Calculated properties

crystal, symmetry, system, theory, remark, result
In dangling bond (backed by two P and one O) with added OH near the interface of Al2O3 on In-terminated InP(001), -, "interface 1 (cation-terminated upper (001) face of InP under Al2O3), 0.4 Å into InP", HSE06, "one site in one model; includes a wider rearrangement of the stack; the site was built around H, so may be tight; a lower structure may be missing; the passivant also bonds to other atoms; not checked against measurements", "binding energy relative to the gas-phase OH radical (positive when bound), Fermi energy at the VBM of InP 2.65 eV; binding energy (positive if bound) relative to a free OH radical, Fermi level at mid-gap of InP 3.31 eV"
amorphous oxide of Ga and Zn in the atomic ratio 1:5, -, "O atom (neighbours Zn at 1.95 Å (which has 4 O), Zn at 1.97 Å (4 O), Zn at 2.01 Å (4 O), Ga at 2.05 Å (3 O); 2.4 Å from the defect) at an O vacancy holding one H (charge -1; as H on metal; the missing O was bonded to 2 Ga and 1 Zn; nearest metals Ga at 1.4 Å, Ga at 1.6 Å, Zn at 1.7 Å, Zn at 3.2 Å and Zn at 3.3 Å)", HSE06 ΔSCF on r2SCAN geometries, "not checked against measurements; a learned potential made the glass; it may ionize in a larger cell; metals trap two of the electrons, and in HSE06 such forms are almost never as stable as charge +1; without the cell's charged background, about 0.2 eV higher per unit of positive charge", O 1s binding energy relative to the average for oxygen in the defect-free film -0.38 eV
clean (-111) face of HfO2 in the monoclinic phase, -, "F atom (bonded to Hf of the surface) of reacted SiMe3F (split into C3H9Si (on O) and F (on Hf)), at a coverage of 0.76/nm²", r2SCAN ΔSCF on r2SCAN+rVV10 geometries, "its lab check passed, but had no case like this; other products may be lower", "E_B(F 1s) (adsorbate-free surface E_vac = 0, calibrated to one experimental line) 689.18 eV"
perovskite cell of 8 SrTiO3 units with co-substitution of 3 Sr by Nd and 3 Ti by Al, -, "monodomain at 0 K and constant strain, one unstressed quasi-random configuration, SG P1, pseudocubic lattice parameters a ≤ b ≤ c", r2SCAN+rVV10 with PBEsol's Born charges and ε∞, "this method missed its lab check; the cell is polar, so this may be a frozen ferroelectric's response; omits the quantum motion that keeps real SrTiO3 non-polar", smallest eigenvalue of the static dielectric tensor 41.7; middle principal value of the diagonalised static permittivity tensor 89.9; largest principal component of the total (electronic + ionic) static dielectric tensor 116
4H-SiC, P63mc, "Mg on Si's site next to Ti on Si's site, 4H polytype, charge -2, C1 symmetry, local vibrational mode: the 3rd highest of 5, mostly of atoms other than the defect's Mg, in a phonon gap", r2SCAN, -, fraction of the mode's kinetic energy on a C atom 2.07 Å from the defect's Mg atom 0.27; fraction of the mode's kinetic energy on a C atom 2.08 Å from the defect's Mg atom 0.16; fraction of the mode's kinetic energy on a C atom 2.09 Å from the defect's Mg atom 0.15; kinetic energy distribution (KED) fraction for the Mg atom in the defect 0.08; fractional contribution to the mode kinetic energy from a C atom in the neighbourhood of the defect 0.03
OH-terminated amorphous SiO2 (4.1 OH/nm²), -, "reaction O-H* + O-PCl2* → (O)2PCl* + HCl (later ligand exchange; following O-H* + PCl3 → O-PCl2* + HCl; the grafted P is bonded to one O of the surface), 1.45 nm² simulation cell", ωB97M-V//r2SCAN+rVV10 with a CCSD(T) cluster correction, not checked against measurements; one patch of a glass that a learned potential made, energy of reaction to the separated products 0.20 eV; reaction energy with products still adsorbed -0.11 eV; product desorption energy 0.31 eV
bare AlN(10-10), -, "ordered monolayer of the carboxylic acid C12H24O2 (R-COOH → RCOO* + H*, R = undecyl, H* on a surface anion)", r2SCAN+rVV10 on rev-vdW-DF2 geometries, this kind of calculation missed its lab check, "grafting density giving the lowest per-molecule energy (of 2.59, 3.24 and 4.32) 3.24 molecules/nm²"
reaction Al(CH3CH(CH2)CH3)2(dmap)* → Al(CH3CH(CH2)CH3)2* + dmap* on Al/Cu-terminated θ-CuAl2(101), -, dmap: 1-dimethylamino-2-propoxide, rev-vdW-DF2, this method puts whole depositions too far uphill, ΔE of reaction with adsorbates at infinite separation 0.05 eV
MgF2(110) surface, -, "ligand transfer F* + GeCl4 → Cl* + GeFCl3, which hands Cl to a top Mg atom (originally bonded to 5 F), in-plane supercell area: 1.58 nm2", r2SCAN+rVV10, the ligand ends on another atom, final-state Cl-Mg distance between the intended bonding atoms 3.77 angstrom
α-Al2O3, #167, "complex formed by substitutional C on the Al site and substitutional Zn on the Al site, charge +1, spin 1/2, about C1 symmetry, nucleus: Al with 6 O at 1.86 to 1.96 Å, 1.91 Å from the atom with the most spin", PBEsol on HSE06 geometries, -, quadrupole coupling constant C_Q(²⁷Al) 2.14 MHz; local spin population from Voronoi analysis -0.004 electrons
the reaction HCOOH* → HCO* + OH* on Ru(0001) precovered with 2.5 acac per nm², -, "1.59 nm² cell, acac: acetylacetonate", rev-vdW-DF2, not checked against measurements; an adsorbed state may be short-lived, ΔE of reaction with adsorbates at infinite separation -0.77 eV
quartz-type GeO2, -, "Ag interstitial defect, ground-state configuration along the migration path", HSE06, not checked against measurements, "P_min (q = +1, E_F at VBM), lowest principal value of the elastic dipole tensor P_ij (P > 0 for expansion) 1.1 eV; intermediate principal value of the force dipole tensor (elastic dipole, positive for dilation of the crystal) in the +1 charge state, E_F at the valence band top 2.6 eV; largest elastic dipole eigenvalue at charge +1, Fermi energy at the valence-band maximum (positive if the lattice expands) 7.2 eV"
amorphous oxide of In and Ga in the atomic ratio 1:5, -, "O atom (bonded to 3 Ga; 2.59 Å from the defect) at an O vacancy holding one H (charge -1; as H on metal; the missing O was bonded to 1 In and 2 Ga; nearest metals Ga at 1.7 Å, In at 1.9 Å, Ga at 2.1 Å, Ga at 3.1 Å and Ga at 3.6 Å)", HSE06 on r2SCAN geometries, "such values missed their lab check; a learned potential made the glass; metals trap two of the electrons, and in HSE06 such forms are almost never as stable as charge +1", ¹⁷O C_Q 5.33 MHz
"polar orthorhombic (Pca2_1) HfO2, Sr on 3.12% of cation sites, compensating O vacancies on 1.56% of O sites, uncompensated O vacancies on 1.56% of O sites", -, "fully relaxed, one Hf31SrO62 SQS, uniform shift-across (SA) switching path through Pbcm, O passing through the cation planes", HSE06 on r2SCAN+rVV10 geometries, not checked against measurements, polarisation switching barrier 189.3 meV per formula unit
zinc-blende SiGe, F-43m, "Tc on Si's site, an ordered alloy, in its lowest form at each charge", r2SCAN, one charge would lose its carrier to a band; not checked against measurements, "(+1/0) charge transition level above the VBM -0.10 eV; shift per unit pressure of the (+1/0) defect level measured from the valence band edge, E_T − E_V -12 meV/GPa; d(E_C − E_T)/dp, +1/0 level -5 meV/GPa"
first intermediate in the aqueous cleavage of the Si-O bond of Si(NH2)(OH)2-OSiH3 (a cluster model of silicon oxynitride) by HO2⁻ (keeping its O-O bond), -, "3 further explicit waters, etchant at 1 mol/L, associative path; at this point: adduct", B3LYP-D4/C-PCM, -, Si–O_LG distance (LG: leaving group) 1.801 angstrom